DFT results

ScNbNi2Si2 (Pmc21), no spin by PBE => energy of formation -0.82 eV/atom
cubic ordered Cs<sub>0.5</sub>Li<sub>0.5</sub>F (#227) by r2SCAN => density 4.18 g/cm³, energy above competing phases 96 meV/atom, cohesive energy 3.93 eV/atom
orthorhombic Cs<sub>2</sub>ZnSiO<sub>4</sub> (#42) by r2SCANh => volume 20.6 Å³/atom
Ca3La2Bi4 (P-3m1) by r2SCAN => energy of formation -1.02 eV/atom
orthorhombic lanthanum polyphosphate (LaP<sub>3</sub>O<sub>9</sub>) (#20) by r2SCAN0 => theoretical least direct gap 8.71 eV, density 3.46 g/cm³, energy above competing phases -13 meV/atom; vs measured: LaP3O9 (amorphous): density 3.26 g/cm³ (melt-quenched glass)
tetragonal Ra<sub>2</sub>InO<sub>3</sub>Cl (#129) by HSE06 => theoretical least direct gap 3.46 eV
NiPt(BO3)2 (R-3) by PBE => largest atomic moment 1.58 μB, magnetisation 0.00 T, lead of parallel spins over the best other order -1 meV per magnetic atom
tetragonal magnesium dicarbide (MgC<sub>2</sub>) (#136) by DD-r2SCANH => excess of the least direct gap over the band gap by DD-r2SCANH 0.18 eV
monoclinic Fe<sub>2</sub>NiB<sub>3</sub> (#11) by r2SCAN => density 6.98 g/cm³, energy above competing phases 20 meV/atom, cohesive energy 5.67 eV/atom, states at Fermi level 0.34 per eV per atom
SrFeO2F (Imma) by r2SCAN => net moment 0.00 μB/atom
cubic Rb<sub>2</sub>TlAlF<sub>6</sub> (#216) by the Bethe-Salpeter equation (on r2SCAN's bands) => binding energy of the lowest singlet exciton by the Bethe-Salpeter equation 1.757 eV, height of the first bright exciton above the lowest singlet 0.000 meV, total oscillator strength of the first bright exciton 14.15 per nm³, best-polarised oscillator strength of the first bright exciton 14.1 per nm³, height of the lowest singlet exciton above the lowest triplet 1164.4 meV
tetragonal Fe<sub>3</sub>Co (#123) by r2SCAN => largest atomic moment 2.90 μB, magnetisation 2.50 T, size of the spin polarisation at Fermi level 22 %; vs measured: Fe3Co (phase not stated): saturation magnetisation 2.504 T (298 K)
Ce2AlSi3 (Imm2) by PBE => net moment 0.00 μB/atom
HgBeF4 (I41/amd) by r2SCAN+rVV10 => net moment 0.00 μB/atom
BiMgF7 (Imma) by r2SCAN => volume 16.2 Å³/atom
tetragonal USiSe (#139) by PBE => energy of formation -0.77 eV/atom
trigonal YBiTe<sub>3</sub> (#156) by HSE06 => theoretical least direct gap 1.38 eV
monoclinic Bi<sub>4</sub>Ge<sub>5</sub>Te<sub>11</sub> (#8) by r2SCAN+D4 => net moment 0.00 μB/atom
trigonal Li<sub>3</sub>ScCu<sub>3</sub>Al<sub>2</sub> (#156) by PBE => net moment 0.00 μB/atom
NiMn2F6 (P42/mnm) by r2SCAN+U => largest atomic moment 4.25 μB, magnetisation 0.00 T, lead of parallel spins over the best other order -25 meV per magnetic atom
monoclinic Sr<sub>2</sub>YSbO<sub>6</sub> (#14) by r2SCANh => volume 13.9 Å³/atom
cubic Ti<sub>2</sub>NbMo (#216) by PBE => density 7.02 g/cm³, energy above competing phases 29 meV/atom, cohesive energy 5.98 eV/atom, states at Fermi level 1.78 per eV per atom
NaCl-type erbium monophosphide by r2SCAN (remark: 4f moments left out) => net moment 0.00 μB/atom
Cu2ZnAl2Se5 (C222) by r2SCAN => volume 21.8 Å³/atom